Calculated properties

We ran HSE on GaMgZn in P6$_3$/mmc and found that its E$_f$ is -0.1 eV/atom.